Relaxed structures from a DFT study of SiMe3Cl adsorbed on GaN(0001), with three F for every four top Ga atoms

They can include metastable forms and reference structures, such as a clean host or a free molecule. Learned potentials proposed many of the starting structures, and made any amorphous part.

A slab (C3ClF9Ga48H18N48Si), relaxed in r2SCAN+rVV10 with the first 57 atoms held:
128
Lattice="11.0056 0 0 -5.5028 9.5311 0 0 0 32" pbc="T T F"
H 1.827 0.012 5
H -0.903 1.589 5
H 1.827 3.165 5
H 7.33 3.189 5
H 4.599 4.766 5
H 7.33 6.342 5
H 1.827 6.366 5
H -0.903 7.943 5
H 1.827 9.519 5
N 7.339 0.003 6.02
N 4.586 1.589 5.953
N 10.085 1.589 6.02
N 1.836 3.18 6.02
N 7.339 3.174 6.02
N -0.917 4.766 5.953
N 4.582 4.766 6.02
N -3.667 6.357 6.02
N 1.836 6.351 6.02
N -0.921 7.943 6.02
N 4.586 7.943 5.953
N -3.667 9.528 6.02
Ga 3.708 0.068 6.603
Ga 0.917 1.589 6.64
Ga 6.341 1.589 6.603
Ga 3.708 3.109 6.603
Ga -1.795 3.245 6.603
Ga 0.839 4.766 6.603
Ga 6.42 4.766 6.64
Ga -1.795 6.286 6.603
Ga 3.708 6.422 6.603
Ga 0.917 7.943 6.64
Ga 6.341 7.943 6.603
Ga 3.708 9.463 6.603
N 3.668 0 8.559
N 9.171 0 8.559
N 0.917 1.589 8.559
N 6.42 1.589 8.559
N -1.834 3.177 8.559
N 3.668 3.177 8.559
N 0.917 4.766 8.559
N 6.42 4.766 8.559
N -1.834 6.354 8.559
N 3.668 6.354 8.559
N -4.586 7.943 8.559
N 0.917 7.943 8.559
Ga 1.834 0 9.197
Ga 7.337 0 9.197
Ga -0.917 1.589 9.197
Ga 4.586 1.589 9.197
Ga 1.834 3.177 9.197
Ga 7.337 3.177 9.197
Ga -0.917 4.766 9.197
Ga 4.586 4.766 9.197
Ga -3.668 6.354 9.197
Ga 1.834 6.354 9.197
Ga -0.917 7.943 9.197
Ga 4.586 7.943 9.197
N 1.837 0.003 11.14
N 7.332 0.002 11.135
N -0.908 1.595 11.136
N 1.837 3.177 11.141
N 7.331 3.175 11.137
N -0.915 4.769 11.139
N 4.588 4.76 11.139
N 7.338 6.346 11.137
N 1.825 6.353 11.14
N -0.919 7.945 11.137
N 4.588 7.941 11.148
N 4.585 1.589 11.151
Ga 3.671 0 11.81
Ga 9.164 0.016 11.755
Ga 0.927 1.591 11.796
Ga 6.418 1.588 11.812
Ga 3.67 3.175 11.806
Ga 9.165 3.182 11.775
Ga 0.914 4.759 11.788
Ga 6.42 4.761 11.807
Ga 3.66 6.339 11.762
Ga -1.834 6.357 11.788
Ga -4.565 7.939 11.769
Ga 0.911 7.949 11.795
N 9.178 0.013 13.712
N 0.934 1.598 13.735
N -1.835 3.181 13.708
N 6.413 4.757 13.733
N -1.842 6.351 13.73
N 3.66 6.356 13.723
N -4.578 7.932 13.732
N 0.912 7.952 13.716
N 6.426 1.579 13.756
N 3.658 3.189 13.757
N 0.907 4.761 13.752
N -1.843 9.522 13.75
Ga 4.586 7.947 14.106
Ga -0.909 1.594 14.337
Ga -0.944 4.771 14.304
Ga 1.84 0 14.409
Ga 4.587 1.581 14.396
Ga 1.834 3.18 14.358
Ga 7.331 3.173 14.393
Ga 4.598 4.765 14.408
Ga 7.331 6.33 14.401
Ga 1.825 6.386 14.356
Ga -0.917 7.946 14.394
Ga 1.827 9.524 14.406
F 4.52 1.622 16.144
F -0.876 1.734 16.096
F 7.532 3.251 16.134
F 4.559 4.971 16.144
F 1.792 6.239 16.112
F -3.599 6.358 16.15
F -0.823 7.758 16.135
F 2.124 9.316 16.118
F -3.903 9.496 16.141
H -1.083 3.764 16.152
H -0.154 5.486 16.18
C -0.824 4.731 16.622
Cl 1.935 3.141 16.705
H -1.734 5.212 16.985
Si 0.344 4.054 17.943
H -0.79 1.897 18.296
H 1.65 6.108 18.31
C -0.347 2.664 18.925
C 1.199 5.341 18.936
H 0.434 2.219 19.544
H -1.117 3.065 19.591
H 1.968 4.883 19.561
H 0.463 5.809 19.596

A slab (C3ClF9Ga48H18N48Si), relaxed in r2SCAN+rVV10 with the first 57 atoms held:
128
Lattice="11.0056 0 0 -5.5028 9.5311 0 0 0 32" pbc="T T F"
H 1.827 0.012 5
H -0.903 1.589 5
H 1.827 3.165 5
H 7.33 3.189 5
H 4.599 4.766 5
H 7.33 6.342 5
H 1.827 6.366 5
H -0.903 7.943 5
H 1.827 9.519 5
N 7.339 0.003 6.02
N 4.586 1.589 5.953
N 10.085 1.589 6.02
N 1.836 3.18 6.02
N 7.339 3.174 6.02
N -0.917 4.766 5.953
N 4.582 4.766 6.02
N -3.667 6.357 6.02
N 1.836 6.351 6.02
N -0.921 7.943 6.02
N 4.586 7.943 5.953
N -3.667 9.528 6.02
Ga 3.708 0.068 6.603
Ga 0.917 1.589 6.64
Ga 6.341 1.589 6.603
Ga 3.708 3.109 6.603
Ga -1.795 3.245 6.603
Ga 0.839 4.766 6.603
Ga 6.42 4.766 6.64
Ga -1.795 6.286 6.603
Ga 3.708 6.422 6.603
Ga 0.917 7.943 6.64
Ga 6.341 7.943 6.603
Ga 3.708 9.463 6.603
N 3.668 0 8.559
N 9.171 0 8.559
N 0.917 1.589 8.559
N 6.42 1.589 8.559
N -1.834 3.177 8.559
N 3.668 3.177 8.559
N 0.917 4.766 8.559
N 6.42 4.766 8.559
N -1.834 6.354 8.559
N 3.668 6.354 8.559
N -4.586 7.943 8.559
N 0.917 7.943 8.559
Ga 1.834 0 9.197
Ga 7.337 0 9.197
Ga -0.917 1.589 9.197
Ga 4.586 1.589 9.197
Ga 1.834 3.177 9.197
Ga 7.337 3.177 9.197
Ga -0.917 4.766 9.197
Ga 4.586 4.766 9.197
Ga -3.668 6.354 9.197
Ga 1.834 6.354 9.197
Ga -0.917 7.943 9.197
Ga 4.586 7.943 9.197
N 7.333 0.004 11.14
N -0.92 1.601 11.146
N 4.601 1.59 11.141
N 1.852 3.146 11.113
N -0.924 4.771 11.133
N 4.584 4.777 11.15
N 7.331 6.349 11.147
N 1.832 6.365 11.123
N -0.922 7.941 11.136
N -3.675 9.524 11.138
N 7.343 3.185 11.162
N 4.579 7.938 11.157
Ga 0.934 4.743 11.692
Ga 3.67 0.008 11.773
Ga 9.167 0.008 11.795
Ga 0.914 1.583 11.784
Ga 6.429 1.592 11.821
Ga -1.824 3.192 11.821
Ga 3.68 3.174 11.792
Ga 6.412 4.766 11.815
Ga -1.84 6.357 11.785
Ga 3.647 6.354 11.815
Ga 0.911 7.949 11.78
Ga 6.414 7.937 11.789
N 0.968 4.692 13.579
N 3.665 0.006 13.705
N 9.168 0.021 13.724
N 0.921 1.57 13.726
N 3.69 3.174 13.721
N 0.896 7.943 13.715
N 6.444 1.598 13.777
N -1.785 3.234 13.797
N 6.403 4.783 13.767
N -1.847 6.353 13.752
N 3.587 6.357 13.79
N 6.413 7.937 13.759
Ga 1.842 0.009 14.291
Ga 1.865 3.153 14.334
Ga -0.794 4.832 14.301
Ga 1.703 6.308 14.297
Ga -0.913 1.597 14.399
Ga 4.598 1.595 14.386
Ga 7.357 3.196 14.416
Ga 4.554 4.765 14.415
Ga 7.327 6.352 14.354
Ga -0.912 7.954 14.37
Ga 4.531 7.95 14.365
Ga 1.843 9.522 14.399
F 0.255 5.894 15.644
F 4.372 1.529 16.128
F 1.628 3.281 16.074
F 4.699 7.949 16.123
F -1.21 8.119 16.106
F 1.845 9.189 16.122
F -0.839 1.502 16.151
F 7.484 3.36 16.159
F 4.488 4.841 16.164
H -4.727 9.278 16.171
H -2.771 9.3 16.165
C -3.753 9.495 16.636
Cl 7.354 6.288 16.719
H 1.74 0.99 17.009
Si -3.705 8.139 17.943
H 4.875 7.925 18.317
H -1.268 8.163 18.331
C 5.765 7.979 18.939
C -2.164 8.096 18.944
H -2.128 7.185 19.544
H 5.82 7.092 19.574
H -2.186 8.947 19.631
H 5.689 8.855 19.59

A slab (C3ClF9Ga48H18N48Si), relaxed in r2SCAN+rVV10 with the first 57 atoms held:
128
Lattice="11.0056 0 0 -5.5028 9.5311 0 0 0 32" pbc="T T F"
H 1.827 0.012 5
H -0.903 1.589 5
H 1.827 3.165 5
H 7.33 3.189 5
H 4.599 4.766 5
H 7.33 6.342 5
H 1.827 6.366 5
H -0.903 7.943 5
H 1.827 9.519 5
N 7.339 0.003 6.02
N 4.586 1.589 5.953
N 10.085 1.589 6.02
N 1.836 3.18 6.02
N 7.339 3.174 6.02
N -0.917 4.766 5.953
N 4.582 4.766 6.02
N -3.667 6.357 6.02
N 1.836 6.351 6.02
N -0.921 7.943 6.02
N 4.586 7.943 5.953
N -3.667 9.528 6.02
Ga 3.708 0.068 6.603
Ga 0.917 1.589 6.64
Ga 6.341 1.589 6.603
Ga 3.708 3.109 6.603
Ga -1.795 3.245 6.603
Ga 0.839 4.766 6.603
Ga 6.42 4.766 6.64
Ga -1.795 6.286 6.603
Ga 3.708 6.422 6.603
Ga 0.917 7.943 6.64
Ga 6.341 7.943 6.603
Ga 3.708 9.463 6.603
N 3.668 0 8.559
N 9.171 0 8.559
N 0.917 1.589 8.559
N 6.42 1.589 8.559
N -1.834 3.177 8.559
N 3.668 3.177 8.559
N 0.917 4.766 8.559
N 6.42 4.766 8.559
N -1.834 6.354 8.559
N 3.668 6.354 8.559
N -4.586 7.943 8.559
N 0.917 7.943 8.559
Ga 1.834 0 9.197
Ga 7.337 0 9.197
Ga -0.917 1.589 9.197
Ga 4.586 1.589 9.197
Ga 1.834 3.177 9.197
Ga 7.337 3.177 9.197
Ga -0.917 4.766 9.197
Ga 4.586 4.766 9.197
Ga -3.668 6.354 9.197
Ga 1.834 6.354 9.197
Ga -0.917 7.943 9.197
Ga 4.586 7.943 9.197
N 1.841 0.015 11.144
N 4.606 1.573 11.104
N 10.067 1.592 11.144
N 1.813 3.186 11.107
N 4.59 4.779 11.125
N -0.915 7.931 11.138
N 1.841 9.514 11.133
N 7.326 3.196 11.151
N -0.917 4.761 11.161
N 1.841 6.35 11.153
N 7.328 6.359 11.169
N 4.603 7.938 11.162
Ga 3.664 3.166 11.673
Ga 3.69 0.002 11.769
Ga 0.905 1.61 11.762
Ga 6.432 1.576 11.758
Ga 9.155 3.181 11.802
Ga 0.926 4.764 11.813
Ga 6.395 4.776 11.825
Ga -1.836 6.352 11.802
Ga 3.675 6.352 11.825
Ga 0.917 7.934 11.808
Ga -4.57 7.969 11.83
Ga 3.669 9.516 11.803
N 3.65 3.117 13.535
N 3.732 0.017 13.709
N 0.877 1.646 13.682
N 6.44 1.556 13.687
N 0.917 7.922 13.738
N 3.673 9.506 13.748
N 9.11 3.182 13.794
N 0.921 4.736 13.779
N 6.352 4.779 13.809
N -1.835 6.339 13.759
N 3.697 6.331 13.782
N -4.52 8.028 13.815
Ga 1.917 0.155 14.314
Ga 4.598 1.648 14.3
Ga 10.077 1.568 14.339
Ga 7.238 3.156 14.333
Ga -0.915 4.754 14.32
Ga 1.934 3.149 14.384
Ga 4.457 4.632 14.382
Ga 1.859 6.337 14.441
Ga -3.675 6.385 14.398
Ga -0.9 7.943 14.389
Ga 4.612 7.937 14.421
Ga 1.836 9.494 14.377
F 2.536 1.477 15.639
F 5.193 2.901 15.639
F 2.929 4.319 15.664
F 7.267 0.318 16.107
F -0.724 1.676 16.102
F -1.257 8.104 16.111
F 7.338 6.157 16.16
F 1.663 6.695 16.151
F 4.725 7.899 16.173
H 7.413 4.131 16.283
H 8.152 2.381 16.36
Cl -0.531 4.816 16.66
C 7.709 3.245 16.868
H 6.816 2.89 17.381
Si -2.003 3.936 18.02
H -0.716 1.869 18.355
H -2.998 6.155 18.351
C -1.074 2.678 18.99
C -2.579 5.386 18.999
H -0.229 3.136 19.508
H -1.752 5.813 19.57
H 9.263 2.259 19.747
H 7.657 5.064 19.706

A slab (C3ClF9Ga48H18N48Si), relaxed in r2SCAN+rVV10 with the first 57 atoms held:
128
Lattice="11.0056 0 0 -5.5028 9.5311 0 0 0 32" pbc="T T F"
H 1.827 0.012 5
H -0.903 1.589 5
H 1.827 3.165 5
H 7.33 3.189 5
H 4.599 4.766 5
H 7.33 6.342 5
H 1.827 6.366 5
H -0.903 7.943 5
H 1.827 9.519 5
N 7.339 0.003 6.02
N 4.586 1.589 5.953
N 10.085 1.589 6.02
N 1.836 3.18 6.02
N 7.339 3.174 6.02
N -0.917 4.766 5.953
N 4.582 4.766 6.02
N -3.667 6.357 6.02
N 1.836 6.351 6.02
N -0.921 7.943 6.02
N 4.586 7.943 5.953
N -3.667 9.528 6.02
Ga 3.708 0.068 6.603
Ga 0.917 1.589 6.64
Ga 6.341 1.589 6.603
Ga 3.708 3.109 6.603
Ga -1.795 3.245 6.603
Ga 0.839 4.766 6.603
Ga 6.42 4.766 6.64
Ga -1.795 6.286 6.603
Ga 3.708 6.422 6.603
Ga 0.917 7.943 6.64
Ga 6.341 7.943 6.603
Ga 3.708 9.463 6.603
N 3.668 0 8.559
N 9.171 0 8.559
N 0.917 1.589 8.559
N 6.42 1.589 8.559
N -1.834 3.177 8.559
N 3.668 3.177 8.559
N 0.917 4.766 8.559
N 6.42 4.766 8.559
N -1.834 6.354 8.559
N 3.668 6.354 8.559
N -4.586 7.943 8.559
N 0.917 7.943 8.559
Ga 1.834 0 9.197
Ga 7.337 0 9.197
Ga -0.917 1.589 9.197
Ga 4.586 1.589 9.197
Ga 1.834 3.177 9.197
Ga 7.337 3.177 9.197
Ga -0.917 4.766 9.197
Ga 4.586 4.766 9.197
Ga -3.668 6.354 9.197
Ga 1.834 6.354 9.197
Ga -0.917 7.943 9.197
Ga 4.586 7.943 9.197
N 1.853 0.004 11.137
N 4.607 1.587 11.123
N 10.059 1.589 11.124
N 1.814 3.174 11.097
N -0.929 4.769 11.146
N 4.599 4.771 11.115
N 1.84 6.346 11.148
N 4.608 7.955 11.147
N 7.326 3.186 11.159
N 7.329 6.358 11.173
N -0.901 7.936 11.159
N 1.822 9.514 11.162
Ga 0.891 1.591 11.72
Ga 3.659 3.178 11.69
Ga 3.7 0.012 11.784
Ga 6.427 1.588 11.825
Ga 9.161 3.181 11.813
Ga 0.907 4.748 11.769
Ga 6.402 4.764 11.833
Ga -1.833 6.357 11.814
Ga 3.693 6.355 11.765
Ga 0.928 7.917 11.845
Ga -4.57 7.969 11.816
Ga 3.66 9.527 11.802
N 0.854 1.599 13.62
N 3.613 3.179 13.567
N 3.738 0.038 13.733
N 0.903 4.697 13.713
N 3.735 6.356 13.686
N 3.658 9.517 13.74
N 6.422 1.58 13.784
N 9.15 3.178 13.755
N 6.362 4.787 13.81
N -1.847 6.361 13.777
N 0.949 7.844 13.838
N -4.527 8.03 13.823
Ga 1.907 0.162 14.288
Ga 1.854 3.102 14.277
Ga 1.927 6.202 14.306
Ga 7.32 6.369 14.319
Ga 10.062 1.582 14.361
Ga 4.569 1.709 14.365
Ga -0.928 4.747 14.399
Ga 4.481 4.673 14.406
Ga -0.908 7.943 14.441
Ga 4.595 7.957 14.374
Ga 1.836 9.502 14.418
Ga 7.311 3.183 14.459
F 2.509 1.648 15.589
F 2.809 4.931 15.628
F 4.984 3.087 15.683
F -0.516 1.433 16.068
F -0.556 5.02 16.105
F 4.622 7.592 16.108
F 7.407 0.018 16.171
F 7.683 3.507 16.155
F 7.302 6.396 16.246
Cl -1.133 8.355 16.554
H 4.659 5.621 17.57
H 5.724 4.189 17.672
H 5.905 8.454 17.93
Si 7.013 6.256 17.957
C 5.522 5.182 18.074
H -2.305 4.496 18.165
H -3.379 8.617 18.349
H -1.578 6.086 18.419
C -4.271 8.003 18.477
C -2.462 5.478 18.612
H 5.255 5.064 19.129
H -4.53 8.019 19.54
H -2.564 5.355 19.695

A slab (C3ClF9Ga48H18N48Si), relaxed in r2SCAN+rVV10 with the first 57 atoms held:
128
Lattice="11.0056 0 0 -5.5028 9.5311 0 0 0 32" pbc="T T F"
H 1.827 0.012 5
H -0.903 1.589 5
H 1.827 3.165 5
H 7.33 3.189 5
H 4.599 4.766 5
H 7.33 6.342 5
H 1.827 6.366 5
H -0.903 7.943 5
H 1.827 9.519 5
N 7.339 0.003 6.02
N 4.586 1.589 5.953
N 10.085 1.589 6.02
N 1.836 3.18 6.02
N 7.339 3.174 6.02
N -0.917 4.766 5.953
N 4.582 4.766 6.02
N -3.667 6.357 6.02
N 1.836 6.351 6.02
N -0.921 7.943 6.02
N 4.586 7.943 5.953
N -3.667 9.528 6.02
Ga 3.708 0.068 6.603
Ga 0.917 1.589 6.64
Ga 6.341 1.589 6.603
Ga 3.708 3.109 6.603
Ga -1.795 3.245 6.603
Ga 0.839 4.766 6.603
Ga 6.42 4.766 6.64
Ga -1.795 6.286 6.603
Ga 3.708 6.422 6.603
Ga 0.917 7.943 6.64
Ga 6.341 7.943 6.603
Ga 3.708 9.463 6.603
N 3.668 0 8.559
N 9.171 0 8.559
N 0.917 1.589 8.559
N 6.42 1.589 8.559
N -1.834 3.177 8.559
N 3.668 3.177 8.559
N 0.917 4.766 8.559
N 6.42 4.766 8.559
N -1.834 6.354 8.559
N 3.668 6.354 8.559
N -4.586 7.943 8.559
N 0.917 7.943 8.559
Ga 1.834 0 9.197
Ga 7.337 0 9.197
Ga -0.917 1.589 9.197
Ga 4.586 1.589 9.197
Ga 1.834 3.177 9.197
Ga 7.337 3.177 9.197
Ga -0.917 4.766 9.197
Ga 4.586 4.766 9.197
Ga -3.668 6.354 9.197
Ga 1.834 6.354 9.197
Ga -0.917 7.943 9.197
Ga 4.586 7.943 9.197
N 1.836 0.018 11.139
N 4.622 1.595 11.104
N 1.815 3.164 11.126
N -0.929 4.74 11.14
N 4.569 4.784 11.101
N -3.674 6.372 11.12
N -0.903 7.922 11.124
N 10.089 1.579 11.188
N 7.337 3.187 11.15
N 1.825 6.362 11.152
N 4.597 7.938 11.171
N 1.836 9.526 11.184
Ga 3.697 0.01 11.698
Ga 3.673 3.177 11.694
Ga 6.394 4.79 11.745
Ga 0.925 1.589 11.844
Ga 6.43 1.606 11.828
Ga 9.156 3.169 11.849
Ga 0.906 4.757 11.773
Ga -1.844 6.334 11.754
Ga 3.662 6.345 11.805
Ga 0.906 7.938 11.831
Ga -4.559 7.958 11.813
Ga 3.676 9.512 11.847
N 3.782 0.026 13.586
N 3.68 3.166 13.57
N 6.32 4.86 13.633
N 0.889 4.733 13.704
N -1.859 6.318 13.677
N 0.964 1.591 13.841
N 6.434 1.633 13.805
N 9.123 3.16 13.836
N 3.635 6.328 13.767
N 0.87 7.914 13.833
N -4.505 7.995 13.779
N 3.683 9.473 13.839
Ga 4.554 1.655 14.321
Ga 1.93 3.218 14.329
Ga -1.028 7.922 14.268
Ga 2.043 0.031 14.387
Ga 7.317 0.009 14.414
Ga 10.096 1.572 14.435
Ga 7.221 3.35 14.425
Ga 4.529 4.683 14.393
Ga -0.95 4.768 14.395
Ga 1.802 6.286 14.363
Ga 7.342 6.314 14.397
Ga 4.653 7.869 14.379
F 5.443 3.389 15.636
F 3.128 1.407 15.655
F 2.738 4.334 15.677
F 7.834 4.86 15.685
F -2.407 8.132 15.655
F -0.429 5.299 16.027
F 7.117 0.123 16.178
F -0.794 1.535 16.202
F 1.952 6.836 16.259
Cl 5.293 6.894 16.335
H -0.895 7.041 17.542
H -0.14 8.659 17.567
Si 1.543 6.903 17.928
H 0.877 4.537 18.003
C -0.135 7.663 18.013
H 2.97 8.902 18.084
H 2.613 4.722 18.309
C 1.628 5.152 18.499
H 3.812 7.48 18.736
C 2.848 7.983 18.662
H -0.409 7.78 19.066
H 1.445 5.115 19.576
H 2.538 8.266 19.672

A slab (F9Ga48H9N48), relaxed in r2SCAN+rVV10 with the first 57 atoms held:
114
Lattice="11.0056 0 0 -5.5028 9.5311 0 0 0 28" pbc="T T F"
H 1.827 0.012 5
H -0.903 1.589 5
H 1.827 3.165 5
H 7.33 3.189 5
H 4.599 4.766 5
H 7.33 6.342 5
H 1.827 6.366 5
H -0.903 7.943 5
H 1.827 9.519 5
N 7.339 0.003 6.02
N 4.586 1.589 5.953
N 10.085 1.589 6.02
N 1.836 3.18 6.02
N 7.339 3.174 6.02
N -0.917 4.766 5.953
N 4.582 4.766 6.02
N -3.667 6.357 6.02
N 1.836 6.351 6.02
N -0.921 7.943 6.02
N 4.586 7.943 5.953
N -3.667 9.528 6.02
Ga 3.708 0.068 6.603
Ga 0.917 1.589 6.64
Ga 6.341 1.589 6.603
Ga 3.708 3.109 6.603
Ga -1.795 3.245 6.603
Ga 0.839 4.766 6.603
Ga 6.42 4.766 6.64
Ga -1.795 6.286 6.603
Ga 3.708 6.422 6.603
Ga 0.917 7.943 6.64
Ga 6.341 7.943 6.603
Ga 3.708 9.463 6.603
N 3.668 0 8.559
N 9.171 0 8.559
N 0.917 1.589 8.559
N 6.42 1.589 8.559
N -1.834 3.177 8.559
N 3.668 3.177 8.559
N 0.917 4.766 8.559
N 6.42 4.766 8.559
N -1.834 6.354 8.559
N 3.668 6.354 8.559
N -4.586 7.943 8.559
N 0.917 7.943 8.559
Ga 1.834 0 9.197
Ga 7.337 0 9.197
Ga -0.917 1.589 9.197
Ga 4.586 1.589 9.197
Ga 1.834 3.177 9.197
Ga 7.337 3.177 9.197
Ga -0.917 4.766 9.197
Ga 4.586 4.766 9.197
Ga -3.668 6.354 9.197
Ga 1.834 6.354 9.197
Ga -0.917 7.943 9.197
Ga 4.586 7.943 9.197
N 1.863 0.011 11.116
N 10.083 1.559 11.115
N 1.811 3.197 11.115
N 7.314 3.158 11.115
N 4.581 4.795 11.115
N -3.64 6.344 11.115
N 7.337 0 11.185
N 4.585 1.591 11.151
N -0.918 4.763 11.152
N 1.834 6.355 11.185
N -0.916 7.943 11.185
N 4.588 7.943 11.152
Ga 0.917 1.589 11.718
Ga 3.653 3.204 11.717
Ga 9.156 3.151 11.717
Ga 6.42 4.766 11.719
Ga -4.555 7.943 11.717
Ga 3.674 0.015 11.84
Ga 6.405 1.592 11.841
Ga 0.902 4.763 11.84
Ga -1.83 6.339 11.841
Ga 3.679 6.366 11.84
Ga 3.679 9.52 11.84
Ga 0.917 7.943 11.858
N 0.917 1.589 13.615
N 9.107 3.068 13.608
N 3.606 3.287 13.608
N 6.42 4.766 13.616
N -4.46 7.942 13.608
N 3.668 0.058 13.833
N 6.369 1.619 13.834
N 0.867 4.736 13.833
N -1.835 6.295 13.834
N 3.72 6.383 13.834
N 0.917 7.943 13.832
N 3.719 9.503 13.832
Ga 1.785 0.043 14.326
Ga -0.855 1.61 14.327
Ga 1.821 3.113 14.328
Ga 7.323 3.242 14.329
Ga 4.649 4.745 14.328
Ga 7.287 6.31 14.33
Ga 7.348 0.019 14.433
Ga 4.479 1.773 14.408
Ga -1.023 4.582 14.408
Ga 1.846 6.335 14.434
Ga -0.939 7.942 14.434
Ga 4.798 7.944 14.409
F 2.708 1.983 15.655
F -0.318 2.942 15.655
F 5.186 3.414 15.657
F 8.207 4.372 15.658
F 5.869 6.512 15.659
F -5.143 9.373 15.654
F 7.502 0.284 16.172
F 1.998 6.067 16.172
F -1.249 7.941 16.172
